[r²SCAN with a full core hole] a-InGaZnO4, O atom (of a hydroxyl; neighbours Zn at 2.04 Å (which has 4 O), Zn at 2.09 Å (5 O), In at 2.15 Å (6 O); H at 0.987 Å; 0.99 Å from the defect) at interstitial H (charge +1; as a hydroxyl; nearest metals Zn at 2.4 Å, Zn at 2.5 Å, Zn at 2.6 Å, In at 2.7 Å and Zn at 2.9 Å), spectrum broadened by 1 eV, photon energies calibrated using the experimental ZnO peak (remark: such values missed their lab check; a learned potential made the glass; includes a lasting rearrangement of the glass): oxygen K-edge XAS onset (0.25 Mb cross-section threshold) = 533.76 eV, centre of gravity of the oxygen K-edge X-ray absorption spectrum over 528–548 eV = 539.49 eV, energy position of peak 1 of 2 in the O K-edge X-ray absorption near-edge structure = 536.7 eV, O K-edge XAS peak position (peak 2 of 2) = 539.0 eV